When Sb2O5 (P2_1/c, No. 14) (+1.6% biaxial strain in the (100) plane, other dimensions held) is calculated with r²SCAN (remark: doubtful), the hole effective mass (harmonic mean over directions) is 1.262 m_0.

When Pb3TeO6 (Cmcm, No. 63) is calculated with r²SCAN (remark: doubtful), the hole effective mass (harmonic mean over directions) is 2.552 m_0.

When cubic BaTiO3 (Pm-3m) (+2.4% biaxial strain in the (001) plane, other dimensions held) is calculated with SCAN (remark: doubtful), the hole effective mass (harmonic mean over directions) is 1.245 m_0.

We ran LAK on TiGeSi2N4O2 (P1) (remark: doubtful) and found that its hole effective mass (harmonic mean over directions) is 3.007 m_0.

We ran LDA on GaAlP2 (R3m, No. 160) and found that its hole effective mass (harmonic mean over directions) is 0.256 m_0.

When β-quartz SiO2 (+2.4% biaxial strain in the (10-10) plane) is calculated with r²SCAN (remark: doubtful), the hole effective mass (harmonic mean over directions) is 2.562 m_0 and the E(ε) − E(0) is 10.48 meV per atom.

When Ag2HOI (Pnma, No. 62) is calculated with PBE+D4, the hole effective mass (harmonic mean over directions) is 1.465 m_0.

We ran PBEsol on ZnGaAlO4 (Imma, No. 74) (+1% biaxial strain in the (001) plane, other dimensions held) (remark: doubtful) and found that its hole effective mass (harmonic mean over directions) is 1.545 m_0.

When a 2D slab of ZnHgBr4 is calculated with PBE, the hole effective mass (harmonic mean over directions) is 0.851 m_0.

When K2PtBr4 (P4/mmm, No. 123) is calculated with r²SCAN (remark: doubtful), the hole effective mass (harmonic mean over directions) is 3.674 m_0.

When cubic SrF2 (Fm-3m) (+1.6% biaxial strain in the (110) plane, other dimensions held) is calculated with PBEsol (remark: doubtful), the hole effective mass (harmonic mean over directions) is 2.165 m_0.

We ran PBE on InGaPAs (I2_12_12_1, No. 24) (-1.5% uniaxial strain along [010]) (remark: doubtful: the gap is so narrow that the bands may be inverted) and found that its hole effective mass (harmonic mean over directions) is 0.048 m_0.

When Y2Al5N7 (R-3m) (on the lattice of Y2Sc5N7) is calculated with PBEsol, the hole effective mass (harmonic mean over directions) is 0.359 m_0.

When a 2D slab of MgI2 is calculated with rSCAN, the hole effective mass (harmonic mean over directions) is 0.637 m_0.

We ran PBE on a 2D slab of SnBiSbTe4 and found that its hole effective mass (harmonic mean over directions) is 0.723 m_0.

We ran rev-vdW-DF2 on beta-P4S5 (+3.6% shear strain between [100] and [010]) (remark: doubtful) and found that its hole effective mass (harmonic mean over directions) is 1.760 m_0.

We ran PBE on LiScO2 (P6_3/mmc, No. 194) and found that its hole effective mass (harmonic mean over directions) is 1.153 m_0.

We ran rev-vdW-DF2 on Bi2FeAlO6 (Pmm2, No. 25) (+2% biaxial strain in the (001) plane) (remark: not the ground state; doubtful) and found that its hole effective mass (harmonic mean over directions) is 2.457 m_0.

When YInGa2O6 (R3, No. 146) is calculated with PBE (remark: doubtful), the hole effective mass (harmonic mean over directions) is 3.156 m_0.

When YScO3 (Pnma) (+4.5% biaxial strain in the (001) plane, other dimensions held) is calculated with PBE, the hole effective mass (harmonic mean over directions) is 1.156 m_0, the E(ε) − E(0) is 52.41 meV per atom and the mean in-plane stress (negative in compression) is 13.80 GPa.

When YScGaN3 (P3m1, No. 156) (+1% uniaxial strain along [11-20]) is calculated with revPBE, the hole effective mass (harmonic mean over directions) is 0.645 m_0.

When SrAl2SnO6 (R3, No. 146) is calculated with BLYP (remark: doubtful), the hole effective mass (harmonic mean over directions) is 2.295 m_0.

We ran PBEsol on AlNbO4 (P-4m2, No. 115) (remark: doubtful) and found that its hole effective mass (harmonic mean over directions) is 1.027 m_0.

We ran r2SCAN+D4 on H4NF (P6_3mc, No. 186) (remark: doubtful) and found that its hole effective mass (harmonic mean over directions) is 7.050 m_0.